DFT results

Crystal	System	Method	Remark	Result
scission of surface-bound RhCl(CO)₂ into surface-bound RhCl(CO) and CO on Rh(211) predosed with Cl to 5.6 atoms/nm²	1.07 nm² cell	harmonic transition-state theory on rev-vdW-DF2	this method missed its lab check on clean surfaces' barriers; the layer rearranges into a higher form than its reference, and a lower one may exist; may be too fast, as any rise to the separated fragments isn't counted	log10 of the forward rate constant in s⁻¹ (200 °C) 8.6; log10 of the forward rate constant in s⁻¹ (300 °C) 9.3; log10 of the forward rate constant in s⁻¹ (400 °C) 9.8
breakdown of Ir(C₂H₄)₂ already adsorbed on iridium (100) into Ir(C₂H₄)* and C₂H₄*	-	harmonic transition-state theory on r²SCAN+rVV10//rev-vdW-DF2	the same calculation in rev-vdW-DF2 missed its lab check on barriers; a bond is so stretched that an adsorbate may be little more than its pieces	log10 of the forward rate constant in s⁻¹ (200 °C) 10.6; log10 of the forward rate constant in s⁻¹ (300 °C) 10.9; log10 of the forward rate constant in s⁻¹ (400 °C) 11.2
surface reaction CH₃NC(CH₂)N* → CH₃NC(CH)N* + H* over θ-CuAl₂(101) (Al/Cu termination)	-	harmonic transition-state theory on optB88-vdW//rev-vdW-DF2	the same calculation in rev-vdW-DF2 missed its lab check on barriers	log10 of the forward rate constant in s⁻¹ (200 °C) 3.0; log10 of the forward rate constant in s⁻¹ (300 °C) 4.8; log10 of the forward rate constant in s⁻¹ (400 °C) 6.1; log10 of the backward rate constant in s⁻¹ (300 °C, per site at unit coverages) 2.9
reaction Ru(dmpd)2* + O* → Ru(CH3C(CH)CHC(CH2)CH3)(dmpd)* + OH* on Ru(0001) precovered with 7.5 O per nm²	1.59 nm² cell, dmpd: 2,4-dimethylpentadienyl	harmonic transition-state theory on rev-vdW-DF2	this method missed its lab check on clean surfaces' barriers; may be too fast, as any rise to the separated fragments isn't counted	log10 of the forward rate constant in s⁻¹ (200 °C, per site at unit coverages) 3.8; log10 of the forward rate constant in s⁻¹ (300 °C, per site at unit coverages) 5.4; log10 of the forward rate constant in s⁻¹ (400 °C, per site at unit coverages) 6.6
Si₃H₈* → SiH₃SiH₂SiH₂* + H* on Si-terminated Mo₃Si(110) with 8.9 Si/nm² preadsorbed	1.35 nm² cell	harmonic transition-state theory on rev-vdW-DF2	this method missed its lab check on clean surfaces' barriers	log10 of the forward rate constant in s⁻¹ (200 °C) 7.2; log10 of the forward rate constant in s⁻¹ (300 °C) 7.8; log10 of the forward rate constant in s⁻¹ (400 °C) 8.3; log10 of the backward rate constant in s⁻¹ (300 °C, per site at unit coverages) 1.6; log10 of the reaction probability per collision from the gas (300 °C) -3.6
CH₃* → CH₂* + H* on Co/Si-terminated CoSi₂(110)	-	harmonic transition-state theory on rev-vdW-DF2	this method missed its lab check on barriers	log10 of the forward rate constant in s⁻¹ (200 °C) 7.3; log10 of the forward rate constant in s⁻¹ (300 °C) 8.2; log10 of the forward rate constant in s⁻¹ (400 °C) 8.8; log10 of the backward rate constant in s⁻¹ (300 °C, per site at unit coverages) 7.5
the reaction H2O* → OH* + H* on Mo(110) precovered with 5.3 Cl per nm²	1.12 nm² cell	harmonic transition-state theory on rev-vdW-DF2	this method missed its lab check on clean surfaces' barriers	log10 of the forward rate constant in s⁻¹ (200 °C) 6.7; log10 of the forward rate constant in s⁻¹ (300 °C) 7.8; log10 of the forward rate constant in s⁻¹ (400 °C) 8.6; log10 of the backward rate constant in s⁻¹ (300 °C, per site at unit coverages) -1.9
Al(CH₃)₂Cl* → Al(CH₃)₂* + Cl* on Al/Ni-terminated NiAl(110) with 1.2 iPr-dad per nm²	1.64 nm² cell, iPr-dad: 1,4-diisopropyl-1,4-diazabutadiene	harmonic transition-state theory on optB88-vdW//rev-vdW-DF2	the same calculation in rev-vdW-DF2 missed its lab check on clean surfaces' barriers; the saddle has no imaginary mode on a rigid slab; may be too fast, as any rise to the separated fragments isn't counted	log10 of the forward rate constant in s⁻¹ (200 °C) 10.9; log10 of the forward rate constant in s⁻¹ (300 °C) 11.3; log10 of the forward rate constant in s⁻¹ (400 °C) 11.5; log10 of the reaction probability per collision from the gas (300 °C, if the layer doesn't block it) 0.0